BaPtAuAsSb (P4/nmm)
functional: MS0
atomic volume: 23.1 Å3/atom

(110)-oriented tetragonal AlMg₃Sr₄ surface (P4/mmm), t_film = 14.3 Å
functional: hybrid DFT (HSE06)
DOS within ~0.2 eV of EF: 0.699 states/eV per atom

orthorhombic Mo₃WS₂Te₆ (Imm2)
functional: r2SCAN+rVV10
length of lattice vector a: 3.440 angstrom
b: 28.25 angstrom
unit-cell parameter c: 5.934 angstrom

rhombohedral GaIr₃Y₂ (R3̄m)
functional: DFT-PBEsol
DOS within ~0.4 eV of EF: 0.649 states/eV per atom

trigonal TiHf₃Se₈ (P3̄m1), substitutional arsenic on the selenium site (site 3 of 4), sublattice concentration 1/24
functional: rev-vdW-DF2
remark: doubtful: it includes the strain energy of another functional's geometry
ΔE_sub: 1.57 eV

SnGeIn4Te8 (C2/m), sheet, 1 layer
functional: r2SCAN+rVV10
cleavage energy Ecl: 0.30 J/m^2

(110)-oriented monoclinic Cs₃BP₂ surface (C2/c), t_film = 19.8 Å
functional: DFT-PBEsol
ionization energy: 2.54 eV

Y4IrTe3 (Cmmm), Sc substituting for Y (next to 2 Ir and 4 Te), 1 in 16
functional: DFT (r2SCAN)
DOS within ~0.4 eV of EF: 0.617 states/eV per atom

Ti2FePt (P4/mmm), Ta substituting for Ti, 1 in 16
functional: SevenNet-l3i5 (machine-learned potential)
ΔE_sub: 0.57 eV

monoclinic K₂Te₅ (C2/m), neutral vacant tellurium site (4-fold site), K-rich limit, 28-atom supercell
functional: hybrid DFT (HSE06)
remark: doubtful: it includes the strain energy of another functional's geometry
formation enthalpy: 0.91 eV

(110)-oriented cubic GaAgScLa surface (F4̄3m), t_film = 10.1 Å
functional: hybrid DFT (HSE06)
vacuum work function: 3.15 eV

triclinic ReSeTe (P1̄), free-standing 2D crystal, layer count 2
functional: HSEsol
ionization energy: 5.31 eV

AuAg2 (Immm), (100) surface, 8.5 Å film
functional: MS0
remark: doubtful: it includes the strain energy of another functional's geometry
surface energy σ: 1.09 J/m^2

tetragonal ZnPd₁₄Nb (P4/mmm), neutral vacant palladium site (site 3 of 5), pure-element reservoirs, 32-atom supercell
functional: DFT (r2SCAN)
formation enthalpy: 1.55 eV

tetragonal SnNb₁₄Ta (P4/mmm), neutral vacant niobium site (site 4 of 5), pure-element reservoirs, 32-atom supercell
functional: DFT (r2SCAN)
formation enthalpy: 2.37 eV

La3Ru2Cu4 (C2/m), (001) surface, 8.0 Å film
functional: optB86b-vdW
vacuum work function: 3.51 eV